Computed values

trigonal ScZr2N3 (0001) (P-3m1, no. 164), terminated by half a plane of Sc, with N beneath by r²SCAN → surface energy per unit area 2.84 J m⁻²
rhombohedral MgIn2Se2S2 (0001) (R-3m, no. 166), Se-terminated, with In beneath by r²SCAN+rVV10 → cleavage energy per unit area 15.8 meV/Å², mean of the two principal surface stresses (tension positive) 0.1 N/m
SrMnO(BO3) (Pnma), (100) surface, ending in O over B by r²SCAN+U → mean of the two principal surface stresses (tension positive) -0.1 N/m
tetragonal SnGeO4 (I4_1md, no. 109), germanium on the tin site by r²SCAN with HSE06 band edges → number of unpaired spins in charge state +1 1, number of unpaired spins in charge state 0 0.00
K2SrCu(NO2)6 (Fmmm), (010) surface, ending in 2 O over SrCuN4O4, from the bulk band edges by HSE06 → IP 6.60 eV
orthorhombic AlTi2O5 (Cmcm, no. 63) by r²SCAN → saturation magnetic polarisation Js 0.13 T, P(EF) 100 %
monoclinic HfVO4 (001) (C2/m, no. 12), O-terminated, with O and HfV beneath, from the bulk band edges by HSE06 → IP 7.59 eV
CH3O3PPb (R-3), (10-10) surface, ending in H (out of H2O) over H, HC (out of H3CPO), H, H, CO, O (out of HO), H2P (out of H2CP), Pb, O, HO (out of H2O) and CO, from the bulk band edges by HSE06 → conduction band minimum below the vacuum level 1.52 eV
orthorhombic Ba2ZnSe3 (100) (Pnma, no. 62), Ba-terminated, with Se, half a plane of Ba, Se, Zn and Se beneath by r²SCAN+rVV10 → surface energy per unit area 0.72 J m⁻²
graphite (C) (P63/mmc), dilute Co solute by r²SCAN+rVV10 (remark: it replaces C) → solution energy relative to the elemental solute 4.91 eV, enthalpy of solution at saturation 4.91 eV, solute-induced volume change 3.3 Å³ per solute atom, μ_solute 0.2 μB
orthorhombic YScO3 (Pnma, no. 62), oxygen vacancy, crystallographic site 8d, x/a = 0.19, y/b = 0.57, z/c = 0.69 by r²SCAN with HSE06 band edges (remark: further charges may be stable) → (2+/+) double donor level above the valence band 3.25 eV, (2+/+) double donor level below the conduction band 3.08 eV, (+/0) donor level above the valence band 4.04 eV, (+/0) donor level below the conduction band 2.29 eV, (0/-) acceptor level above the valence band 5.31 eV, (0/-) acceptor level below the conduction band 1.02 eV
hexagonal Ba2CrNbO6 (10-10) (P6_3/mmc, no. 194), terminated by 2 O, with half a plane of Ba2Cr4O2 and 4 O beneath, from the bulk band edges by r²SCAN+U → IP 4.44 eV